Calculated properties

Calculations on diffusion of the N vacancy along the Σ5 (210)[001] symmetric tilt grain boundary in rock-salt ZrN with RPBE (remark: not checked against measurements) yield a segregation energy referenced to the identical defect in bulk ZrN (negative values favor segregation) of 0.25 eV.